Computed values

Calculations on a surface Al atom (bonded to 3 N, and to O of the adsorbate; 0.1 Å above the adsorbate-free surface's top heavy atom) beside reacted MeOH (split into CH3O (on Al) and H (on N)) on clean (10-10)-oriented AlN surface (adsorbed at a surface density of 1.08 × 10¹⁴ per cm²) with HSE06 ΔSCF on r2SCAN+rVV10 geometries (remark: its lab check passed, but had no case like this; other products may be lower) yield an EB(Al 2p3/2) − EB(substrate Al 2p3/2) of 0.34 eV. With r2SCAN ΔSCF on r2SCAN+rVV10 geometries, we obtain for an Al atom (bonded to F and 2 C, and to O of the surface) of intact adsorbed AlMe2F on (101) surface of α-cristobalite SiO2 with a single-silanol density of 4.9 nm⁻² (adsorbed at a surface density of 0.61 × 10¹⁴ per cm²) (remark: not checked against measurements) a core-level Al 2p3/2 binding-energy shift (relative to Al bonded to F and 2 C in gaseous AlMe2F) of -1.15 eV, an initial-state part of the Al 2p3/2 shift (relative to Al bonded to F and 2 C in gaseous AlMe2F) of -0.22 eV and a final-state (screening) part of the Al 2p3/2 shift (relative to Al bonded to F and 2 C in gaseous AlMe2F) of -0.93 eV.